First-principles data

When a surface Cu atom (bonded to 9 Cu, and to I and Sn of the adsorbate; level with the adsorbate-free surface's top heavy atom; one of 2 alike) beside reacted SnI4 (split into I2Sn (on Cu) and 2 × I (on Cu)) on pristine copper (111) substrate (coverage 1.14 per nm²) is calculated with r2SCAN+rVV10 (remark: other products may be lower), the shortest Cu–Cu bond is 2.49 Å, the longest Cu–Cu bond length is 2.54 Å, the copper–iodine bond distance to the adsorbate is 2.77 Å and the copper–tin bond distance to the adsorbate is 2.88 Å.